DFT results

RPA@r2SCAN predicts that Hf2RePt (P4/mmm) has a formation energy of -0.77 eV/atom.

r2SCAN predicts that HgGa4As4S (R3m) has a formation energy of -0.43 eV/atom.